Compound  lab value  Functional  Longitudinal wave velocity of the polycrystalline aggregate [km s⁻¹]  Shear sound speed (polycrystalline) [km s⁻¹]  Elastic-constant Debye temperature T_D [K]
SC16 aluminium arsenide  AlAs (F-43m): longitudinal speed of sound 5.7 km/s (approximate, derived from GaAs/AlAs superlattice line frequencies with elastic model, along growth axis, Raman folded acoustic phonons), Debye temperature 416 K (single crystal)  r²SCAN  5.920  3.546  422.3